amorphous indium gallium oxide with an atomic In:Ga ratio of 1:5, O atom (bonded to 3 Ga; 2.82 Å from the defect) at an O vacancy holding one H (charge -1; as H on metal; the missing O was bonded to 3 Ga; nearest metals Ga at 1.9 Å, Ga at 2.1 Å, Ga at 2.2 Å, Ga at 3.2 Å and Ga at 3.3 Å); r²SCAN (remark: not checked against measurements; a learned potential made the glass; metals trap two of the electrons, and in HSE06 such forms are almost never as stable as charge +1; without the cell's charged background, about 0.2 eV higher per unit of positive charge; with the core hole its sign may differ); O 1s BE shift (initial state only) vs. mean O BE of the defect-free film 0.01 eV; O 1s BE shift (initial state only, same atom, defective minus pristine) 0.23 eV
amorphous Ga2O3, O atom (bonded to 3 Ga; 3.53 Å from the defect) (the lower in shift of 2 such) at interstitial H (charge -1; as a hydroxyl; nearest metals Ga at 2.4 Å, Ga at 2.4 Å, Ga at 2.5 Å, Ga at 3.0 Å and Ga at 3.2 Å); r²SCAN (remark: not checked against measurements; a learned potential made the glass; metals trap two of the electrons; without the cell's charged background, about 0.2 eV higher per unit of positive charge; with the core hole its sign may differ); O 1s BE shift (initial state only) vs. mean O BE of the defect-free film -0.32 eV; O 1s BE shift (initial state only, same atom, defective minus pristine) -0.05 eV
amorphous In-Ga-Zn oxide (In:Ga:Zn = 3:2:1), O atom (bonded to 1 In and 2 Ga; 3.49 Å from the defect) at an O vacancy holding one H (charge +1; as H on metal; the missing O was bonded to 1 In, 1 Ga and 1 Zn; nearest metals Ga at 1.8 Å, In at 2.1 Å, Zn at 2.3 Å, Ga at 3.1 Å and In at 3.7 Å); r²SCAN (remark: not checked against measurements; a learned potential made the glass; without the cell's charged background, about 0.2 eV higher per unit of positive charge; with the core hole its sign may differ); O 1s BE shift (initial state only) vs. mean O BE of the defect-free film -0.09 eV; O 1s BE shift (initial state only, same atom, defective minus pristine) 0.00 eV
amorphous gallium zinc oxide with an atomic Ga:Zn ratio of 5:1, O atom (bonded to 3 Ga; 2.85 Å from the defect) at an O vacancy holding two H (charge +2; as one H on metal and a hydroxyl; the missing O was bonded to 3 Ga; nearest metals Ga at 1.8 Å, Ga at 1.8 Å, Ga at 2.5 Å, Ga at 3.3 Å and Ga at 3.4 Å); r²SCAN (remark: not checked against measurements; a learned potential made the glass; without the cell's charged background, about 0.2 eV higher per unit of positive charge; with the core hole its sign may differ); O 1s BE shift (initial state only) vs. mean O BE of the defect-free film 0.33 eV; O 1s BE shift (initial state only, same atom, defective minus pristine) 0.34 eV
amorphous indium zinc oxide with an atomic In:Zn ratio of 2:1, O atom (neighbours In at 2.05 Å (which has 5 O), In at 2.13 Å (4 O), In at 2.19 Å (5 O); 3.24 Å from the defect) at an O vacancy (charge 0; the missing O was bonded to 3 In and 1 Zn; nearest metals In at 2.0 Å, In at 2.1 Å, In at 2.5 Å, Zn at 2.8 Å and In at 3.0 Å); r²SCAN (remark: not checked against measurements; a learned potential made the glass; it may ionize in a larger cell; with the core hole its sign may differ); O 1s BE shift (initial state only) vs. mean O BE of the defect-free film -0.04 eV; O 1s BE shift (initial state only, same atom, defective minus pristine) -0.57 eV
amorphous mixed oxide of indium, gallium and zinc in the atomic proportions 5:1:6, O atom (neighbours Zn at 1.94 Å (which has 3 O), Zn at 1.98 Å (4 O), Zn at 1.98 Å (4 O), In at 2.16 Å (5 O); 3.17 Å from the defect) at an O vacancy (charge +2; the missing O was bonded to 1 In and 2 Zn; nearest metals In at 2.2 Å, Zn at 2.7 Å, Zn at 2.8 Å, Zn at 2.8 Å and Zn at 3.0 Å); r²SCAN (remark: not checked against measurements; a learned potential made the glass; includes a lasting rearrangement of the glass; without the cell's charged background, about 0.2 eV higher per unit of positive charge; with the core hole its sign may differ); O 1s BE shift (initial state only) vs. mean O BE of the defect-free film 0.51 eV; O 1s BE shift (initial state only, same atom, defective minus pristine) 0.39 eV
amorphous In-Ga oxide (In:Ga = 3:1), O atom (bonded to 3 In and 1 Ga; 2.88 Å from the defect) at an O vacancy (charge +2; the missing O was bonded to 4 In; nearest metals In at 2.5 Å, In at 2.6 Å, In at 2.7 Å, In at 2.8 Å and Ga at 2.9 Å); r²SCAN (remark: not checked against measurements; a learned potential made the glass; without the cell's charged background, about 0.2 eV higher per unit of positive charge; with the core hole its sign may differ); O 1s BE shift (initial state only) vs. mean O BE of the defect-free film 0.30 eV; O 1s BE shift (initial state only, same atom, defective minus pristine) 0.20 eV
amorphous In-Ga-Zn oxide (In:Ga:Zn = 2:3:1), O atom (bonded to 1 In and 2 Ga; 3.65 Å from the defect) at an O vacancy holding two H (charge +2; as one H on metal and a hydroxyl; the missing O was bonded to 1 In and 2 Ga; nearest metals Ga at 1.8 Å, In at 2.2 Å, Ga at 2.5 Å, Ga at 3.4 Å and Ga at 3.8 Å); r²SCAN (remark: not checked against measurements; a learned potential made the glass; without the cell's charged background, about 0.2 eV higher per unit of positive charge; with the core hole its sign may differ); O 1s BE shift (initial state only) vs. mean O BE of the defect-free film -0.34 eV; O 1s BE shift (initial state only, same atom, defective minus pristine) -0.11 eV
amorphous gallium zinc oxide with an atomic Ga:Zn ratio of 1:2, O atom (bonded to 1 Ga and 3 Zn; 3.86 Å from the defect) at interstitial H (charge +1; as a hydroxyl; nearest metals Zn at 2.5 Å, Ga at 2.5 Å, Zn at 2.6 Å, Zn at 2.9 Å and Zn at 3.1 Å); r²SCAN (remark: not checked against measurements; a learned potential made the glass; without the cell's charged background, about 0.2 eV higher per unit of positive charge; with the core hole its sign may differ); O 1s BE shift (initial state only) vs. mean O BE of the defect-free film 0.07 eV; O 1s BE shift (initial state only, same atom, defective minus pristine) 0.02 eV
amorphous In-Ga oxide (In:Ga = 2:1), O atom (bonded to 2 In and 1 Ga; 3.69 Å from the defect) at interstitial H (charge -1; as a hydroxyl; nearest metals Ga at 2.5 Å, In at 2.7 Å, In at 2.8 Å, In at 3.0 Å and In at 3.1 Å); r²SCAN (remark: not checked against measurements; a learned potential made the glass; it may ionize in a larger cell; metals trap two of the electrons, and in HSE06 such forms are almost never as stable as charge +1; includes a lasting rearrangement of the glass; without the cell's charged background, about 0.2 eV higher per unit of positive charge; with the core hole its sign may differ); O 1s BE shift (initial state only) vs. mean O BE of the defect-free film -0.52 eV; O 1s BE shift (initial state only, same atom, defective minus pristine) -0.35 eV
amorphous mixed oxide of indium, gallium and zinc in the atomic proportions 2:1:2, O atom (bonded to 2 In and 1 Ga; 3.82 Å from the defect) at interstitial H (charge -1; as H on metal; nearest metals Ga at 1.7 Å, In at 1.8 Å, Zn at 3.0 Å, In at 3.0 Å and Zn at 3.1 Å); r²SCAN (remark: not checked against measurements; a learned potential made the glass; usually not the lowest form at this charge; includes a lasting rearrangement of the glass; without the cell's charged background, about 0.2 eV higher per unit of positive charge; with the core hole its sign may differ); O 1s BE shift (initial state only) vs. mean O BE of the defect-free film 0.15 eV; O 1s BE shift (initial state only, same atom, defective minus pristine) 0.16 eV
amorphous Ga-Zn oxide (Ga:Zn = 2:1), O atom (bonded to 2 Ga and 1 Zn; 3.83 Å from the defect) at interstitial H (charge -1; as a hydroxyl; nearest metals Ga at 2.4 Å, Ga at 2.4 Å, Ga at 2.7 Å, Zn at 2.8 Å and Ga at 3.1 Å); r²SCAN (remark: not checked against measurements; a learned potential made the glass; metals trap two of the electrons; includes a lasting rearrangement of the glass; without the cell's charged background, about 0.2 eV higher per unit of positive charge; with the core hole its sign may differ); O 1s BE shift (initial state only) vs. mean O BE of the defect-free film -0.06 eV; O 1s BE shift (initial state only, same atom, defective minus pristine) -0.06 eV
amorphous In-Zn oxide (In:Zn = 1:2), O atom (neighbours Zn at 1.95 Å (which has 4 O), Zn at 2.00 Å (4 O), In at 2.10 Å (5 O), Zn at 2.45 Å (3 O); 3.34 Å from the defect) at an O vacancy (charge 0; the missing O was bonded to 1 In and 2 Zn; nearest metals Zn at 1.6 Å, Zn at 1.6 Å, In at 1.9 Å, Zn at 3.3 Å and Zn at 3.4 Å); r²SCAN (remark: not checked against measurements; a learned potential made the glass; with the core hole its sign may differ); O 1s BE shift (initial state only) vs. mean O BE of the defect-free film 0.26 eV; O 1s BE shift (initial state only, same atom, defective minus pristine) -0.09 eV
amorphous mixed oxide of indium, gallium and zinc in the atomic proportions 1:4:1, O atom (neighbours Ga at 1.84 Å (which has 4 O), Ga at 1.89 Å (5 O), Ga at 2.22 Å (5 O); 3.43 Å from the defect) at an O vacancy (charge 0; the missing O was bonded to 3 Ga; nearest metals Ga at 1.5 Å, Ga at 1.6 Å, Ga at 2.6 Å, Ga at 3.5 Å and Zn at 3.5 Å); r²SCAN (remark: not checked against measurements; a learned potential made the glass; with the core hole its sign may differ); O 1s BE shift (initial state only) vs. mean O BE of the defect-free film -0.45 eV; O 1s BE shift (initial state only, same atom, defective minus pristine) -0.89 eV
amorphous Ga-Zn oxide (Ga:Zn = 1:5), O atom (bonded to 1 Ga and 3 Zn; 3.39 Å from the defect) at an O vacancy holding two H (charge +2; as one H on metal and a hydroxyl; the missing O was bonded to 4 Zn; nearest metals Zn at 1.9 Å, Zn at 1.9 Å, Zn at 2.3 Å, Zn at 2.9 Å and Zn at 3.1 Å); r²SCAN (remark: not checked against measurements; a learned potential made the glass; without the cell's charged background, about 0.2 eV higher per unit of positive charge; with the core hole its sign may differ); O 1s BE shift (initial state only) vs. mean O BE of the defect-free film 0.41 eV; O 1s BE shift (initial state only, same atom, defective minus pristine) 0.08 eV
amorphous In-Ga-Zn oxide (In:Ga:Zn = 1:2:1), O atom (bonded to 1 In and 2 Ga; to 2 In and 2 Ga without the defect; 3.35 Å from the defect) at an O vacancy (charge +2; the missing O was bonded to 1 In and 2 Ga; nearest metals Ga at 2.1 Å, Ga at 2.3 Å, In at 3.2 Å, In at 3.4 Å and Ga at 3.5 Å); r²SCAN (remark: not checked against measurements; a learned potential made the glass; the structure isn't a minimum in HSE06; includes a lasting rearrangement of the glass; without the cell's charged background, about 0.2 eV higher per unit of positive charge; with the core hole its sign may differ); O 1s BE shift (initial state only) vs. mean O BE of the defect-free film 0.41 eV; O 1s BE shift (initial state only, same atom, defective minus pristine) -0.26 eV